- tetragonal perovskite lead(II) titanate: r2SCAN magnetic moment 0.0 μ_B/atom
- Ni2PdCl6 (C2/m, no. 12): r2SCAN+U magnetic moment 0.0 μ_B/atom
- potassium tetrafluoridobromate(III) (KBrF4) (P4/mmm, no. 123): PBE0 magnetic moment 0.0 μ_B/atom
- WMoF6 (P4/mmm, no. 123): HSE06 magnetic moment 0.0 μ_B/atom
- MnB4 (Pnnm): r2SCAN magnetic moment 0.0 μ_B/atom
- Sc8HfP (P6_3/mmc, no. 194): r2SCAN magnetic moment 0.0 μ_B/atom
- MoOTe (P4/nmm): r2SCAN+rVV10 magnetic moment 0.0 μ_B/atom
- Cs2MgSnTe4 (I-42m): r2SCAN+rVV10 magnetic moment 0.0 μ_B/atom
- CoFeF4 (I4_1md, no. 109): r2SCAN+U magnetic moment 0.0 μ_B/atom
- Cu2FeRuS4 (I-42m): r2SCAN magnetic moment 0.0 μ_B/atom
- KOsO3 (R-3): r2SCAN+rVV10 magnetic moment 0.0 μ_B/atom
- NiCrO4 (Cmcm): HSE06 magnetic moment 0.0 μ_B/atom
- Rb2CrBr4 (P4/mmm, no. 123): r2SCAN+rVV10 magnetic moment 0.0 μ_B/atom
- RbHgSbSe3 (P2_1/c, no. 14): r2SCAN+rVV10 magnetic moment 0.0 μ_B/atom
- Y2ZnPbBi (P6_3/mmc, no. 194): r2SCAN magnetic moment 0.0 μ_B/atom
- Sr2ThSe4 (Cmmm, no. 65): HSEsol magnetic moment 0.0 μ_B/atom